When an O atom (bonded to 1 In and 2 Ga; 3.51 Å from the defect) at interstitial H (charge +1; as a hydroxyl; nearest metals Zn at 2.4 Å, In at 2.7 Å, In at 2.8 Å, Zn at 2.9 Å and Ga at 3.2 Å) in amorphous 1:4:1 indium-gallium-zinc oxide is calculated with r2SCAN meta-GGA (remark: such values missed their lab check; a learned potential made the glass), the quadrupole coupling C_Q of ¹⁷O is 5.19 MHz and the field-gradient asymmetry η is 0.18.

When substitutional hafnium on an tantalum site in a-Ta40W35Si25 (mean of the per-site values) is calculated with r2SCAN meta-GGA (remark: not checked against measurements; a learned potential made the glass; only 2 sites gave a value), the substitution energy (against bulk Hf and bulk Ta) is -0.05 eV.

We ran r²SCAN + Kubo-Greenwood on PBEsol geometries on randomly distributed Mo_Al substitutional defects in CuAl2 (I4/mcm, tetragonal) (c = 11.9/100 per lattice site, or 18% relative to Al sites only, static ions, directional average) (remark: a cell changed shape, which a film might not allow) and found that its residual resistivity is 138 μΩ cm and its residual resistivity per defect concentration is 12 μΩ cm per % of sites.

We ran TASK on r²SCAN+rVV10 geometries on a shorted capacitor of polar (Pca21) Hf0.5Zr0.5O2 (001) between Ti-ended TiN(111) electrodes (8 cation planes thick, ordered alloy, rock-salt TiN strained to fit the film, abrupt single-domain model, polarization counted from cubic fluorite, with Zr in place of all the outermost cations at its top interface) (remark: not checked against measurements; electrons in the film probably pin an interface's barrier; such voltages were far off in lab checks, mostly with the wrong sign) and found that its built-in voltage (top electron barrier minus bottom, at zero displacement field) is 0.00 V.

When Au on the Ga site in β-Ga2O3 (C2/m, monoclinic) (Ga site with 6 O ligands, mean bond length 2.00 Å, net spin moment 0 μB when the charge is 0 and 1 μB when it is -1) is calculated with DD-r²SCAN (remark: such barriers missed their lab check, and real ones can be far lower), the classical capture barrier from the configuration-coordinate curves (electron capture at charge 0) is 0.02 eV and the Marcus capture barrier (electron capture at charge 0) is 0.02 eV.

We ran LC-ωPBE-D3(BJ)/SMD//B3LYP-D4 on the aqueous Zr(OH)2F-OZr(OH)3 + HF + H3O⁺ reaction (Zr–O cleavage, ZrO2 cluster model) (3 additional explicit water molecules, 1 M preassociated etchant, incoming ligand binds to the metal first) (remark: this method missed its lab check; the metal has fewer neighbors than in many solids, so may react far more easily than its film; the metal may hold too few waters; ωB97M-V's barriers on metals are below measured ones; forms with a further bridge, which can be much lower, were left out) and found that its log10 of the Eyring rate per bond in s⁻¹ (25 °C, 1 mol/L of preassociated etchant) is 3.5.

We ran r²SCAN on r²SCAN+rVV10 geometries on a Si atom (in a molecule with no bond to the surface; bonded to 2 H and 2 N) of intact adsorbed SiH2(NHtBu)2 on β-Si3N4(0001) with 6.0 NH2 and 6.0 NH per nm² (coverage 0.67 per nm²) and found that its Bader charge of Si (ground state) is 2.88 e, its Bader charge of Si (with the core hole, counting its charge) is 2.46 e and its adsorbate's gain of Bader electrons with the core hole (which overstates the charge transfer) is 0.08.

When the metal atom (of those within 4 Å) whose 1s level changes most at interstitial H (charge +1) in In-Ga-O in the amorphous phase (In:Ga at. ratio 1:1) is calculated with HSE06 on r²SCAN geometries (remark: such values missed their lab check, which had only other elements; a learned potential made the glass; some sites include a lasting rearrangement of the glass), the size of the quadrupole coupling C_Q of ¹¹⁵In (mean over 19 sites where that is In) is 229 MHz, the size of the quadrupole coupling C_Q of ¹¹⁵In (lowest of 19 sites where that is In) is 72 MHz, the size of the quadrupole coupling C_Q of ¹¹⁵In (highest of 19 sites where that is In) is 362 MHz, the scatter (1σ) of the size of the quadrupole coupling C_Q of ¹¹⁵In (over 19 sites where that is In) is 80 MHz, the size of the quadrupole coupling C_Q of ¹¹⁵In (mean over the 13 sites where it's bonded to 5 O) is 242 MHz and the size of the quadrupole coupling C_Q of ¹¹⁵In (mean over the 5 sites where it's bonded to 6 O) is 177 MHz.

When an O atom (neighbours In at 2.02 Å (which has 5 O), In at 2.06 Å (6 O), In at 2.12 Å (6 O)) in amorphous 2:1:1 indium-gallium-zinc oxide (undefected host, quenched structure no. 6, broadening width 1 eV, energies corrected to reproduce the experimental peak in ZnO) is calculated with r²SCAN with half a core hole (remark: such values missed their lab check; a learned potential made the glass), the onset of the O K-edge absorption (where the cross-section reaches 0.25 Mb) is 530.97 eV, the centroid of the O K-edge absorption (over 528 to 548 eV) is 538.77 eV, the peak energy of the O K-edge absorption (1st of 4 peaks) is 532.7 eV, the peak energy of the O K-edge absorption (2nd of 4 peaks) is 534.6 eV, the peak energy of the O K-edge absorption (3rd of 4 peaks) is 540.0 eV and the peak energy of the O K-edge absorption (4th of 4 peaks) is 544.3 eV.

We ran PBEsol on r²SCAN geometries on one impact of a neutral 25 eV Xe atom on surface-fluorinated monoclinic HfO2(-111) (F areal density 18.3 nm⁻²) (normal incidence, b(F) = 1.14 Å and b(Hf) = 1.30 Å, with F 1.0 Å above and Hf 0.5 Å below the top, T_s = 0 K) (remark: not checked against measurements; one trajectory, not a mean; too near zero to tell its sign) and found that its lasting energy change (of the relaxed slab and whatever left it, at rest, over the untouched slab and the free projectile) is 0.01 eV.

When the transition state for the gas-phase protolysis reaction Ta(CH3O)2(NH2)3 + NH3 → Ta(CH3O)(NH2)4 + CH3OH (singlet pathway) is calculated with ωB97X-D3(BJ), the Ta-O distance (breaking bond) is 2.25 Å, the Ta-O Mayer bond order (breaking bond) is 0.45, the H-N distance (breaking bond) is 1.36 Å, the H-N Mayer bond order (breaking bond) is 0.41, the Ta-N distance (forming bond) is 2.21 Å and the Ta-N Mayer bond order (forming bond) is 0.69.

We ran r2SCAN meta-GGA on a Ga atom (bonded to 4 O; 3.50 Å from the defect) at interstitial H (charge +1; as a hydroxyl; nearest metals Ga at 2.4 Å, Ga at 2.5 Å, In at 2.7 Å, Ga at 2.9 Å and Ga at 3.0 Å) in amorphous In-Ga-Zn oxide (In:Ga:Zn = 2:3:1) (remark: not checked against measurements; a learned potential made the glass; without the cell's charged background, about 0.2 eV higher per unit of positive charge; with the core hole its sign may differ) and found that its initial-state Ga 1s binding-energy shift (relative to its element's mean in the defect-free film) is 0.54 eV and its initial-state Ga 1s binding-energy shift (relative to the same atom without the defect) is 0.00 eV.

We ran HSE06 hybrid DFT on the Y–vacancy complex (Y_Al–V_N) in wurtzite AlN (charge +2, spin 1/2, about Cs symmetry, nucleus: Al with 4 N at 1.86 to 1.91 Å, 2.92 Å from the atom with the most spin, mean of 2 alike) (remark: the isotropic part lacks core polarization) and found that its principal ²⁷Al hyperfine value (smallest in size) is 7.82 MHz, its principal ²⁷Al hyperfine value (middle in size) is 7.86 MHz and its principal ²⁷Al hyperfine value (largest in size) is 9.90 MHz.

We ran TASK on r²SCAN geometries on crystalline silicon (Fd-3m) doped to 1.5×10²¹ cm⁻³ with substitutional zinc (3.12 atomic percent) (periodically repeated neutral dopants, lattice constants fixed at the undoped r2SCAN values, no SOC) (remark: the same calculation in HSE06 missed its lab check) and found that its calculated change in the band gap (undoped host with as many holes in jellium) is 0.068 eV, its optical effective mass (undoped host with as many holes in jellium) is 0.405 m_e and its unscreened plasma energy (undoped host with as many holes in jellium) is 3.25 eV.

We ran RPBE on rescaled r²SCAN geometries on cleavage on the (100) plane of NiSi (Pnma) (MnP-type structure, axes b < a < c, cut between atomic planes 0.73 Å apart, with Si outermost on both sides) (remark: not checked against measurements) and found that its rigid work of separation (both faces together, unrelaxed) is 3.96 J/m² and its peak traction (in rigid separation, estimated at r2SCAN's peak opening) is 29.9 GPa.

When an unsupported (101) nanosheet comprising 8 cationic layers of orthorhombic Pca21-Hf0.5Zr0.5O2 (c as the polar axis, Hf and Zr alternating plane by plane, 1 by 2 supercell of area 74 Å² with 1 O²⁻ shifted to its positive face from its negative face) is calculated with r²SCAN on r²SCAN+rVV10 geometries (remark: not checked against measurements; the bare film is only metastable), the energy change from the bare film (per pair of charges put on the faces, negative if favorable) is -1.285 eV.